## Mn$_{2}$ZnGa intermetallic (I4/mmm)
HSE06 hybrid DFT results
magnetic moment: 0.00 μB/atom

## ordered VZrSe$_{3.5}$Te$_{0.5}$ (Pm)
vdW-DF results
magnetic moment: 0.19 μB/atom

## CuCrO2 (P63/mmc), -1.5% biaxial strain in the (0001) plane
r2SCAN meta-GGA results
magnetic moment: 0.75 μB/atom

## cobalt nickel antimonide CoNi$_{6}$Sb (P4/mmm), (110)-plane biaxial strain: -0.5%
r2SCAN meta-GGA results
magnetic moment: 0.58 μB/atom